First-principles data

* In4Ga4As5Sb3 (Amm2), Ge substituting for Sb (site 2 of 2), 1 in 6: HSE06 calculated occupied-unoccupied gap 0.000 eV
* Ca₄In₈O₁₅N (P1): SOGGA11 calculated largest eigenvalue gap in the neighborhood of the Fermi level 1.187 eV, calculated occupied-unoccupied gap 0.405 eV